Calculated properties

- HSnPO$_{3}$, 2D sheet, uniaxially strained in-plane by +0.75%, normal to a shortest lattice vector: HSE06@PBE ionisation energy 6.88 eV
- Sb$_{2}$S$_{3}$, 2D sheet: PBE+D3(BJ) ionisation energy 5.46 eV
- ordered Sn$_{0.75}$Ge$_{0.25}$S$_{2}$, 2D sheet, uniaxial Δa/a$_{0}$ = +1%, with a the shortest lattice vector: PBEsol ionisation energy 6.65 eV
- GeSb$_{2}$S$_{2}$Te$_{2}$, 2D sheet, biaxial in-plane strain ε = -0.8%: r²SCAN (remark: doubtful) ionisation energy 6.39 eV
- ScGe2SbS5, sheet: PBE (remark: doubtful) ionisation energy 6.42 eV
- HfZrS4, sheet: PBEsol ionisation energy 6.33 eV
- ordered Sn$_{0.5}$Ge$_{0.5}$Se, 2D sheet, biaxial in-plane strain ε = +1%: HSE06 (remark: doubtful) ionisation energy 4.90 eV
- TlGaTe$_{2}$, 2D sheet, uniaxially strained in-plane by -0.75%, normal to a shortest lattice vector: HSE06@PBE (remark: doubtful) ionisation energy 4.97 eV
- In4Te2SeS, sheet: PBE (remark: doubtful) ionisation energy 5.35 eV
- SnTe, 2D sheet: HSE06@PBE ionisation energy 3.87 eV
- Bi$_{2}$S$_{3}$, 2D sheet, uniaxial Δa/a$_{0}$ = +3%, with a the shortest lattice vector: LDA ionisation energy 6.44 eV
- SnSe$_{2}$, 2D sheet, uniaxially strained in-plane by +2.4%, normal to a shortest lattice vector: r²SCAN ionisation energy 6.38 eV
- GeSe, 2D sheet, biaxial in-plane strain ε = +1.5%: AM05 ionisation energy 4.73 eV
- Sn$_{2}$BiNbO$_{6}$, 2D sheet: BLYP ionisation energy 5.35 eV
- PtZrSnSe$_{6}$, 2D sheet, keeping the HfZrSnSe$_{6}$ lattice: PBEsol ionisation energy 5.81 eV
- TiS$_{2}$, 2D sheet: HSEsol ionisation energy 6.23 eV